Calculated properties

VPt12Zn3 in P4/mmm, tetragonal by DFT (r2SCAN) -> vanadium 3d density of states at the Fermi energy per eV per vanadium atom 1.44, platinum 5d density of states at the Fermi energy per eV per platinum atom 0.82, zinc 3d density of states at the Fermi energy per eV per zinc atom 0.014